r²SCAN gives BaPd2SbBi in Pmm2 (+2.4% biaxial strain in the (001) plane) an electronic density of states near the Fermi level (within about 0.2 eV) of 0.531 states/eV per atom.
r²SCAN gives SnSi2CGe2 in Cm an electronic density of states near the Fermi level (within about 0.2 eV) of 0.119 states/eV per atom.
PBE+D3(BJ) gives HfMoS4 in P-6m2 (-1.5% biaxial strain in the (0001) plane, other dimensions held) (remark: doubtful) an electronic density of states near the Fermi level (within about 0.2 eV) of 0.127 states/eV per atom.
GGA-PBEsol gives B1 lanthanum monoarsenide (remark: doubtful) an electronic density of states near the Fermi level (within about 0.2 eV) of 0.117 states/eV per atom.
GGA-PBEsol gives Ba<sub>2</sub>PbOsO<sub>6</sub> in Fm-3m, No. 225 (at 3 GPa) an electronic density of states near the Fermi level (within about 0.2 eV) of 0.496 states/eV per atom, a spin polarization ratio near the Fermi energy of 87.20 % and a maximum local spin moment of 0.806 μ_B.
GGA-PBEsol predicts that RhNi2 in P-3m1 has an electronic density of states near the Fermi level (within about 0.2 eV) of 1.610 states/eV per atom, a mean magnitude of the group velocity on the Fermi surface of 2.754 10⁵ m/s, a spin polarization ratio near the Fermi energy of -39.90 %, a maximum local spin moment of 0.735 μ_B, a directionally averaged bare plasma frequency of 6.771 eV and an unscreened plasma energy in the basal plane of 6.987 eV.
WC predicts that HfTa<sub>3</sub> in Cmmm, No. 65 (+3% [001] uniaxial strain) has an electronic density of states near the Fermi level (within about 0.2 eV) of 1.498 states/eV per atom.
GGA-PBEsol predicts that Hf2CN in P4/mmm (at 8 GPa) has an electronic density of states near the Fermi level (within about 0.2 eV) of 0.212 states/eV per atom and a mean magnitude of the group velocity on the Fermi surface of 9.206 10⁵ m/s.
SCAN gives trisodium antimonide (Na<sub>3</sub>Sb) in Pmm2, No. 25 (+1.6% [010] uniaxial strain) (remark: doubtful) an electronic density of states near the Fermi level (within about 0.2 eV) of 0.213 states/eV per atom and a mean magnitude of the group velocity on the Fermi surface of 7.070 10⁵ m/s.
MS2 predicts that a two-dimensional crystal of GeSb<sub>2</sub>S<sub>4</sub> (lattice fixed to that of GeSb<sub>2</sub>Se<sub>4</sub>) (remark: doubtful) has an electronic density of states near the Fermi level (within about 0.2 eV) of 0.128 states/eV per atom.
DFT-LDA predicts that Hf<sub>3</sub>MoN<sub>4</sub> in Cmmm, No. 65 has an electronic density of states near the Fermi level (within about 0.2 eV) of 0.269 states/eV per atom.
DFT-LDA predicts that ZrTiMo2Si4 in Pmm2 (-2% uniaxial strain along [001]) has an electronic density of states near the Fermi level (within about 0.2 eV) of 0.579 states/eV per atom.